V3C2As2 (space group P6_3/mmc)
functional: r²SCAN
mass density: 6.38 g/cc
signed distance to the hull of all other phases (positive above): 178 meV/atom
cohesive energy per atom: 5.36 eV per atom
density of states at the Fermi energy: 0.50 per eV per atom

(100)-oriented Si2OTeF4 surface (space group Cmcm)
functional: r²SCAN+rVV10
specific surface energy: 0.1 J/m²

NaCoGa6 (space group P4/mmm)
functional: r²SCAN
mass density: 5.90 g/cc
cohesive energy per atom: 2.98 eV per atom
density of states at the Fermi energy: 0.359 per eV per atom

α-NaTiO(PO4)
functional: r²SCAN
rigidity modulus: 58 GPa
modulus of elasticity in tension: 146 GPa

Sr10PbBi4HfO24 (space group P-1), Na on Sr's site
functional: r²SCAN, against HSE06's band edges
EC − ED: 1.30 eV
trap depth of the deepest defect level, relative to the nearest band edge: 1.04 eV
acceptor charge transition level referenced to the VBM: 1.04 eV

Cs2CaH2F2 (space group I4/mmm)
functional: HSE
calculated smallest direct gap: 4.59 eV

alpha-cadmium sulphate
functional: r²SCAN+rVV10
rigidity modulus: 31 GPa
modulus of elasticity in tension: 83 GPa

Sc3Ti2B4N3 (space group P63mc), (10-18) surface
functional: r²SCAN
specific surface energy: 2.6 J/m²

NaSrZnSiC6 (space group R3m)
functional: r²SCAN
magnetic moment per atom: 0.0 μ_B/atom

Pm2Zr2O7 pyrochlore, ion: Cu, by: interstitial, directions: 1
functional: a search for hops corrected in HSE06 (with a learned potential, which alone relaxed some or all structures)
copper interstitial migration energy along the most favorable pathway (HSE06): 1.48 eV

Mg7MoSn8Sb16 (space group P-4)
functional: HSE
calculated E_gap: 0.6 eV

Pb2MnO4 (space group P4_2/mbc)
functional: HSE
calculated E_gap: 1.6 eV